Pd2EuSi2 [I4/mmm] / PBE0 / μ_spin(Eu) 6.89 Bohr magnetons
filled skutterudite Ru4EuSb12 / DFT (PBE) / μ_spin(Eu) 6.81 Bohr magnetons
EuVO4 [I41/amd], on the r2SCAN structure / r²SCAN with its own U and V / μ_spin(Eu) 5.94 Bohr magnetons
KEuSiS4 [P21] / DFT (LDA) / μ_spin(Eu) 6.42 Bohr magnetons